Compound; Symmetry; Case; Theory; Remark; Result
substitutional lanthanum (La_Hf) near the interface in an amorphous HfO₂-on-InGaZn₄O₇ stack, both layers amorphous; -; 0.8 Å deep in the a-HfO₂ layer measured from interface 1, bonded to 5 O; DFT (r2SCAN); "one site in one model; involves a charge at which the stack's own anions bond to each other; the same calculation in HSE06 missed its lab check"; effective correlation energy U for defect charge q = 0 -0.73 eV
a bilayer of GaSe-type Ga2SeTe (Se-Ga-Ga-Te from the bottom) on SnSe2 in AbC AccA stacking; -; sites lettered from the bottom, anions in capitals, strained to a common lattice; HSE06 on r2SCAN+rVV10 geometries; not checked against measurements; "Γ-point valence band edge referenced to the upper vacuum level -5.369 eV; layer-resolved VBM weight (layer 1, numbered bottom to top) 0.00 %; layer-resolved VBM weight (layer 2, numbered bottom to top) 100 %; CBM energy at the M point referenced to the top-surface vacuum level -4.747 eV; proportion of the conduction-band-edge state localised in layer 1 from the bottom 97 %; proportion of the conduction-band-edge state localised in layer 2 from the bottom 3 %"
polar o-phase HfO₂ (Pca21, No. 29) with S at an anion-site fraction of 6.25%; -; stress-free Hf₃₂O₆₀S₄ supercell, uniform polarization switching through the Pbcm phase, oxygen passing through the cation planes; HSE06 on r2SCAN+rVV10 geometries; not checked against measurements; polarization switching barrier 108.9 meV per formula unit
fluorinated m-HfO₂(1̄11), F areal density 18.3 × 10¹⁴ cm⁻²; -; "reaction Hf* + 4 F* + HNMe2(g) → Hf vacancy + HfF3(NMe2)(g) + HF(g) at a top Hf atom (originally bonded to 6 F; already out on the surface, 6.3 Å from its lattice site), rebuilt surface, 1.31 nm² simulation cell"; RPBE//r2SCAN+rVV10; "r2SCAN+rVV10 missed its lab check on which materials etch; the surface has many rebuilt forms, and lower ones may exist; the surface is metastable, as it has a lower form"; overall ΔE per removed atom 2.08 eV
C on S's site beside C on S's site across the layer in free-standing monolayer 2H-WS2; -; -; hybrid DFT (HSE06); not checked against measurements; pairing energy for neutral defects (isolated defects minus complex) 0.52 eV
amorphous GeS₂ network; -; reaction Ge-S + HCl → Ge-Cl + H-S of one molecule with one Ge-S bond, for one 2.15 Å Ge–S bond chosen for its low-energy transition state, attacked Ge coordinated by 3 S, leaving S by 2 Ge, Ge–S–Ge angle 105°; PBE0-D3(BJ) on r2SCAN+rVV10 geometries; "a learned potential made the glass; the molecule splits at another bond first"; calculated zone-center band gap of the reacted supercell 3.57 eV
zinc-blende InP; F-43m; O on P's site next to Si on In's site, charge +2, atom: P with 1 Si at 2.30 Å and 3 In at 2.60 to 2.61 Å, 2.3 Å from the defect; HSE06 ΔSCF on r2SCAN geometries; "such values missed their lab check, which had only other elements; one k-point can split like atoms by about 0.3 eV"; P 2p core-level binding energy shift from the defect-free crystal 0.74 eV
reaction AlH(EtCp)* → Al(EtCp)* + H* on Al-terminated Ni2Al3(10-11); -; -; harmonic transition-state theory on RPBE//rev-vdW-DF2; -; "log10 k_fwd (s⁻¹) at 200 °C 12.8; log10 k_fwd (s⁻¹) at 300 °C 12.8; log10 k_fwd (s⁻¹) at 400 °C 12.8; lg(k_rev/s⁻¹) at 300 °C, site-normalised, unit coverages 9.3"
α-quartz silicon dioxide; P3₂21; pair made of an As substitutional on Si and a Hf substitutional on Si (AsSi–HfSi), charge 0, spin 1/2, about C1 symmetry, nucleus: Hf with 5 O at 1.91 to 2.84 Å, part of the defect, 3.24 Å from the atom with the most spin; DD-PBE0 on HSE06 geometries; "this charge is never the stable one; the isotropic part lacks core polarization"; "isotropic hyperfine coupling constant of ¹⁷⁷Hf 0.23 MHz; axial part (A∥ − A_iso)/2 of the ¹⁷⁷Hf hyperfine tensor 0.18 MHz"
wurtzite gallium(III) nitride; -; Pt interstitial (Ptᵢ), charge +1, spin 1/2, about C1 symmetry, nucleus: Ga with 4 N at 1.90 to 1.95 Å, 3.63 Å from the atom with the most spin; PBEsol on HSE06 geometries; -; "⁶⁹Ga quadrupolar coupling constant CQ -7.77 MHz; site spin magnetisation (Voronoi-cell integration) 0.005 electrons"
Al(N(CH3)2)3 adsorbed on Al/Cu-terminated θ-CuAl2(101); -; -; detailed balance with unit sticking on optB88-vdW//rev-vdW-DF2; the same calculation in rev-vdW-DF2 missed its lab check on binding energies; "common logarithm of the desorption rate coefficient k_des in s⁻¹ at 200 °C -7.0; common logarithm of the desorption rate coefficient k_des in s⁻¹ at 300 °C -2.5; common logarithm of the desorption rate coefficient k_des in s⁻¹ at 400 °C 0.6"
a vacancy of O at the 180° domain wall on (010) in polar orthorhombic (Pca21) HfO2; -; with the tetragonal pattern kept and the polar layers in register, at -1% biaxial strain across the polar axis, charge 0, defect at (0.25, 0.25, 0.25) of the non-polar parent's cell, 4-fold O site, one defect per 53 Å² of wall, wall moving with oxygen staying in its cation tetrahedron; r2SCAN+rVV10; not checked against measurements; "barrier to the wall stepping through the defect in the more favorable direction 0.164 eV; domain-wall step barrier through the defect, harder direction 0.267 eV; overall energy barrier for the domain wall to pass the defect, easier direction 0.284 eV; overall DW propagation barrier across the defect site (harder direction) 0.284 eV; barrier to domain-wall motion in the defect-free reference, same wall area 0.213 eV"
the reaction Mo(N(CH3)2)4* → Mo(N(CH3)2)3* + N(CH3)2* on Si-terminated tetragonal MoSi2(112) precovered with 4.8 CH3 per nm²; -; 1.65 nm² cell; harmonic transition-state theory on RPBE//rev-vdW-DF2; "the surface itself rearranges; the layer rearranges into a higher form than its reference, and a lower one may exist; DFT didn't follow the whole path; may be too fast, as any rise to the separated fragments isn't counted"; log10 of the reactive sticking probability at 300 °C, assuming no blocking by the layer -58.9
monoclinic zirconium oxide; P2₁/c; pair made of a Cl substitutional on O and a vacant O site (ClO–VO), charge +2, spin 1/2, on the O site with 3 Zr at a mean 2.09 Å and the O site with 3 Zr at a mean 2.09 Å, about C1 symmetry, nucleus: Zr with 6 O at 2.03 to 2.28 Å, 3.48 Å from the atom with the most spin; hybrid DFT (HSE06); -; "site spin magnetisation (Voronoi-cell integration) 0.225 electrons; s contribution to the site's PAW-sphere spin magnetisation 0.019 electrons; atomic p spin population ρp (PAW sphere) 0.006 electrons; d-orbital spin population in the atom's PAW sphere 0.089 electrons; f-orbital spin population in the atom's PAW sphere 0.001 electrons"
pristine tetragonal SrTiO₃(001) with TiO₂ termination; -; "etch step *TiCl + HCl(g) → *TiCl-Cl + H (on 1 O) (HCl splitting its H-Cl bond; once the site has reacted with 1 HCl), 1.21 nm² supercell"; HSE06-D3(BJ)//r2SCAN+rVV10; not checked against measurements; adsorption energy E_ads prior to reaction, with negative values for exothermic adsorption -0.93 eV
4H-SiC; P63mc; La on C's site, 4H polytype, hexagonal (h) C site, charge +2, 1 unpaired electron, La relaxed off the site, no free-carrier scattering, 1e20 defects/cm³; PBEsol (partly with r2SCAN force constants) + T-matrix and Boltzmann transport; "the same calculation in r2SCAN missed its lab check on dopants that give free carriers; the defect's scattering is probably a little low; leaves out scattering by the defect's spin or reorientation; from a small supercell, whose images affect the defect strongly; sensitive to a small gap between the defect's levels"; "mean phonon-defect scattering rate τ⁻¹ at 2 THz from the force-constant perturbation VK alone 1.1 ns⁻¹; mean phonon-defect scattering rate τ⁻¹ at 3 THz from the force-constant perturbation VK alone 8.4 ns⁻¹; mean phonon-defect scattering rate τ⁻¹ at 4 THz from the force-constant perturbation VK alone 58 ns⁻¹; mean phonon-defect scattering rate τ⁻¹ at 6 THz from the force-constant perturbation VK alone 180 ns⁻¹; mean phonon-defect scattering rate τ⁻¹ at 8 THz from the force-constant perturbation VK alone 210 ns⁻¹; mean phonon-defect scattering rate τ⁻¹ at 12 THz from the force-constant perturbation VK alone 180 ns⁻¹"
an extra Bi atom in amorphous Ta40W35Si25; -; relaxed from the largest voids, mean over sites; RPBE on r2SCAN geometries; "the same calculation in r2SCAN missed its lab check; a learned potential made the glass; other atoms move most in some hops; the glass settled further at some sites; some hops don't start from their lowest state; single hops understate the barrier to diffusion"; "Em of the easiest single hop 1.38 eV; solution energy at the transition state of the lowest-barrier hop (bulk Bi reference) 4.70 eV"
Pd in place of one Si atom 2.8 Å below the Si/Ti-terminated C54-TiSi2(131) surface; -; axes a < b < c; RPBE on rescaled rev-vdW-DF2 geometries; the same calculation in rev-vdW-DF2 missed its lab check on pure metals; "substitution energy of Pd for Si relative to bulk Pd and bulk Si 0.68 eV; solute segregation energy (zero at the corresponding site 4.6 Å deep, negative where this site is more stable) -0.43 eV"
amorphous oxide with a metal composition of In:Ga:Zn = 1:4:1; -; Zn atom (bonded to 5 O at 1.94 to 2.37 Å), pristine, quenched model 8; HSE06 on r2SCAN geometries; "such values missed their lab check; a learned potential made the glass; the sign means little, as η is near 1"; C_Q(⁶⁷Zn) -20.5 MHz
hydroxylated wz-ZnO(0001) (5.6 μ-OH nm⁻²); -; "surface O atom (bonded to H and Zn, and to Sn of the adsorbate; 0.7 Å above the adsorbate-free surface's top heavy atom) beside the adsorbed product of the step O-H* + SnI4 → O-SnI3* + HI, adsorbed at a surface density of 0.92 × 10¹⁴ per cm²"; r2SCAN+rVV10; "the slab has an unscreened polarization field; the product may have lower forms"; "O–H bond length 0.97 Å; O–Zn bond length 2.09 Å; O–Sn bond length to the adsorbate 2.06 Å"
bare (110)-oriented tantalum surface; -; ordered monolayer of the phosphonic acid C11H25O4P (R-PO(OH)2 → RPO3H* + ½ H2, R = 11-hydroxyundecyl), 4.35 molecules per square nanometre, with 1 in the computational cell; rev-vdW-DF2; this kind of calculation missed its lab check; height of the monolayer's topmost atom above that of the uncoated surface, excluding hydrogen atoms 15.3 Å
reaction Al(CH3CH(CH2)CH3)Cl2* → AlCl2* + CH3CH(CH2)CH3* on Al/Cu-terminated η2-CuAl(001) (axes b < c < a); -; -; harmonic transition-state theory on optB88-vdW//rev-vdW-DF2; the same calculation in rev-vdW-DF2 missed its lab check on barriers; "log10 k_fwd (s⁻¹) at 200 °C 6.8; log10 k_fwd (s⁻¹) at 300 °C 7.9; log10 k_fwd (s⁻¹) at 400 °C 8.6; lg(k_rev/s⁻¹) at 300 °C, site-normalised, unit coverages 9.9; log10 of the reactive sticking probability at 300 °C 0.0"
adsorbed SiH₂Cl₂ on the mixed Ru/Si-terminated (110) surface of CsCl-type RuSi with a precoverage of 12.3 F atoms per nm²; -; supercell area of 0.97 nm²; rev-vdW-DF2; "the surface itself rearranges; the layer rearranges into a lower form than its reference; an adsorbed state may be short-lived; it may split as it lands; the layer has a lower arrangement that the search missed; may include a further rebuilding of the surface"; "minimum adsorbate–surface Si–Ru distance 2.45 Å; minimum adsorbate–surface H–Ru distance 1.68 Å; intramolecular Cl–Si bond length of the adsorbed species 2.05 Å; longest Si-H bond length in the adsorbate 1.81 Å"
gaseous RhH(CO)4; -; name: tetracarbonylhydridorhodium; binary-encounter-Bethe (BEB) theory on G0W0 levels//ωB97X-D3(BJ); not checked against measurements; "total electron-impact ionization cross section Q_ion(70 eV) 17.7 Å²; total electron-impact ionization cross section Q_ion(100 eV) 17.9 Å²; total electron-impact ionization cross section Q_ion(200 eV) 15.2 Å²; total electron-impact ionization cross section Q_ion(500 eV) 9.45 Å²; total electron-impact ionization cross section Q_ion(1000 eV) 5.86 Å²"
the reaction MoO2I2* → MoO2I* + I* on Mo(110) precovered with 10.7 H per nm²; -; 1.12 nm² cell; optB88-vdW//rev-vdW-DF2; "the same calculation in rev-vdW-DF2 missed its lab check on clean surfaces' barriers; it may split as it lands"; activation energy from the adsorbed reactant 0.09 eV
amorphous oxide with a metal composition of In:Ga:Zn = 1:3:2; -; "Ga atom (bonded to 5 O; to 4 O without the defect; 3.44 Å from the defect) at an O vacancy holding one H (charge +1; as H on metal; the missing O was bonded to 3 Ga; nearest metals Ga at 1.8 Å, Ga at 1.8 Å, Ga at 3.3 Å, Ga at 3.4 Å and Ga at 3.4 Å)"; DFT (r2SCAN); "such values missed their lab check; a learned potential made the glass"; "quadrupole interaction constant C_Q of the ⁷¹Ga nucleus -22.8 MHz; electric field gradient asymmetry parameter 0.34"
polar o-HfO₂ with 6.25% of the cations replaced by Ti; -; (001) film, in-plane biaxial strain +1%, a single quasi-random Hf₃₀Ti₂O₆₄ configuration, best (lowest) unconstrained path found for reversing P in 32 f.u.; DFT (r2SCAN); "not checked against measurements; the path passes a structure below both polar states; the saddle is unconfirmed"; polarization switching barrier 7.0 meV per formula unit
gaseous N2H; -; name: diazenyl radical; G0W0@ωB97X-D3(BJ)//ωB97X-D3(BJ); not checked against measurements; "binding energy of occupied level 7, counted from the highest, with levels of like energy grouped 21.8 eV; binding energy of occupied level 8, counted from the highest, with levels of like energy grouped 22.6 eV; binding energy of occupied level 9, counted from the highest, with levels of like energy grouped 33.2 eV"
wurtzite aluminum nitride; P6₃mc; pair made of an O substitutional on N and a Sc substitutional on Al (ON–ScAl), charge 0, spin 1/2, about C1 symmetry, nucleus: Al with 4 N at 1.87 to 1.90 Å, 5.31 Å from the atom with the most spin; hybrid DFT (HSE06); the isotropic part lacks core polarization; "²⁷Al Fermi contact coupling A_iso 27.9 MHz; ²⁷Al anisotropic hyperfine constant b (A∥ = a + 2b) 1.61 MHz"
reaction of Zr(OH)₃Cl with H₂O to form Zr(OH)₄ and HCl in the gas phase; -; -; transition-state theory with Eckart tunneling on ωB97M-V//ωB97X-D3(BJ); this method missed its lab check on rates; "log10 of the high-pressure-limit rate constant (cm³ molecule⁻¹ s⁻¹) at 100 °C -16.6; log10 of the high-pressure-limit rate constant (cm³ molecule⁻¹ s⁻¹) at 200 °C -15.9; log10 of the high-pressure-limit rate constant (cm³ molecule⁻¹ s⁻¹) at 300 °C -15.4; log10 of the high-pressure-limit rate constant (cm³ molecule⁻¹ s⁻¹) at 400 °C -15.0"
F-decorated V_N near the interface between Al₂O₃ and Al₀.₂₅Ga₀.₇₅N(0001); -; 4.0 Å into the Al₀.₂₅Ga₀.₇₅N from its (0001) gallium-face interface with Al₂O₃ (interface 1); hybrid DFT (HSE06); "one site in one model; not checked against measurements"; "energy required to remove the F atom to a free neutral atom at fixed defect charge +2 6.86 eV; energy required to remove the F atom to a free neutral atom at fixed defect charge +1 4.68 eV; energy required to remove the F atom to a free neutral atom at fixed defect charge 0 5.78 eV; F BE w.r.t. isolated atom (Fermi level at Al₀.₂₅Ga₀.₇₅N VB maximum, positive = bound) 6.25 eV; BE w.r.t. free F atom (positive = bound, midgap EF in Al₀.₂₅Ga₀.₇₅N) 5.60 eV; Eb vs. free F atom (EF = Ec of Al₀.₂₅Ga₀.₇₅N, > 0 if bound) 5.63 eV"
C diffusion along the Σ7 (21-30)[0001] symmetric tilt grain boundary in hcp Ru; -; -; DFT (r2SCAN); this method missed its lab check; "Ea along [0001], with any defect formation energy included 0.72 eV; Ea along [45̄10], with any defect formation energy included 1.79 eV; minimum activation energy over directions, referenced to bulk diffusion -0.74 eV; difference between grain-boundary and bulk activation energies plus segregation energy (lowest-barrier direction) -2.03 eV"